DFT results

formula; symmetry; case; theory; remark; result
AuIn2; Pnma; -2% biaxial strain in the (001) plane; r²SCAN; -; "electronic DOS in a window of about ±0.4 eV centered on the Fermi energy 0.356 states/eV per atom; ⟨σ∥⟩ (tension positive) -1.028 GPa"
In8As3Sb5; C222, No. 21; -; OFR2; -; electronic DOS in a window of about ±0.4 eV centered on the Fermi energy 0.423 states/eV per atom
Cd5SeTe4; I-4; -; MACE-MPA-0 (machine-learned potential); -; incompressibility 34 GPa
Sn4H8N2S2; C2/c; -; HSE; -; "theoretical minimum direct band gap 2.815 eV; mh* (harmonic average over directions) 2.304 m0"
HfZrCu2Ga2; P-6m2, No. 187; P-6m2 order with 25% unlike pairs; HISS; -; theoretical band gap 0.00 eV
hafnium titanate; P-4m2, No. 115; -; r²SCAN; doubtful; mh* (harmonic average over directions) 1.227 m0
Fe3Ge; Pm-3n, No. 223; -; SCAN; doubtful: it includes the strain energy of another functional's geometry; E_f -0.15 eV per atom
Pb3Au2Hg2Sb4; P-3m1, No. 164; -; LDA; -; theoretical band gap 0.00 eV
MgCd3Te4; P21/m; -; optPBE-vdW; -; E_f -0.43 eV per atom
CaIn2Te4; I422; -3% biaxial strain in the (001) plane; revTPSS; doubtful; effective mass of electrons 0.26 m0
PbMn2Cl6; P-31m, No. 162; -; RS-DDH; -; largest single-site spin moment (m_max) 4.552 μB
CuB2SiO6; R-3, No. 148; -; r²SCAN; -; magnetic moment 0.10 μ_B/atom
Ru4Co5; I4/mmm, No. 139; -; HSE; -; E_f 0.08 eV per atom
Ca2AuO2I; R-3m, No. 166; -0.75% biaxial strain in the (10-10) plane; r²SCAN; -; "strong-absorption onset (α = 10 μm⁻¹) 3.541 eV; reflectance (589 nm) 14.95 %; n at 589 nm 2.261; imaginary refractive index (589 nm) 0.000; n at 193 nm 2.294; imaginary refractive index (193 nm) 1.226"
Co2PdPtNi5; P1; -; r²SCAN; -; "a-axis lattice constant 3.629 Å; cell parameter along the b axis 5.673 Å; c lattice constant 5.710 Å; ρ 11.20 g/cm3; average nearest-neighbour interatomic distance 2.472 Å"
WRu6Al5; Cmmm; -; PET-OMat-S (machine-learned potential); -; incompressibility 218 GPa